Calculated properties

orthorhombic Ga2O3 [Pnnm] was studied in PBEsol, where its bulk modulus equals 20 GPa. In the lab, Ga2O3 (β, C2/m) shows a bulk modulus of 185 GPa (single crystal). tetragonal Zn2SiO4 [I-42m] was studied in AM05+U, where its bulk modulus equals 110 GPa. rhombohedral AgNbO3 [R-3c] was studied in PBEsol, where its bulk modulus equals 193 GPa. α-CuInSe2 was studied in r2SCAN, where its bulk modulus equals 61 GPa. In experiments on it, the bulk modulus is 48 GPa (chalcopyrite). PbFe2S4 [I4/m] was studied in PBEsol, where its bulk modulus equals 33 GPa. Sr2AlNbO6 [I4/m] was studied in PBEsol, where its bulk modulus equals 178 GPa. tetragonal LaSc3N4 [P4/mmm] was studied in PBEsol, where its bulk modulus equals 159 GPa. Within HSE06, tetragonal Ti2Rh2SbAs [P-4m2] is found to have a bulk modulus of 170 GPa. rhombohedral Na2LaO6I [R-3] was studied in MACE-MPA-0 (machine-learned potential), where its bulk modulus equals 76 GPa. Within PET-OMAD-S (machine-learned potential), TiTaVRh [F-43m] is found to have a bulk modulus of 185 GPa. Within HISS, orthorhombic GaAl3As3Sb [Amm2] is found to have a bulk modulus of 73 GPa. Within PBEsol, monoclinic LaNbSe4 [C2/c] is found to have a bulk modulus of 61 GPa.